amorphous Al61Mg31Si8 oxide; r2SCAN+rVV10 (remark: a learned potential made the glass); harmonic vibrational heat capacity per unit mass at 100 K: 0.246 J/g·K; harmonic vibrational heat capacity per unit mass at 150 K: 0.427 J/g·K; harmonic vibrational heat capacity per unit mass at 200 K: 0.584 J/g·K; harmonic vibrational heat capacity per unit mass at 250 K: 0.711 J/g·K; harmonic vibrational heat capacity per unit mass at 300 K: 0.811 J/g·K; harmonic vibrational heat capacity per unit mass at 400 K: 0.948 J/g·K
a-Ga0.58Sn0.42O1.71; r2SCAN (remark: a learned potential made the glass); static dielectric constant: 12.110